## dissociation of adsorbed CH3NC(CH2)NCH3 into adsorbed CH3NC(CH2)NCH2 and H on Ru(10-11)
rev-vdW-DF2 results
remark: this method missed its lab check
activation energy from the adsorbed reactant: 0.60 eV

## precursor complex for gas-phase conversion of HF and Si(NH2)4 into NH3 and SiF(NH2)3, singlet; second reactant: a molecular model of an amino group; surface modeled: silicon nitride
ωB97M-V//ωB97X-D3(BJ) results
remark: not checked against measurements
enthalpy relative to the separated reactants at 298 K: -49.0 kJ mol⁻¹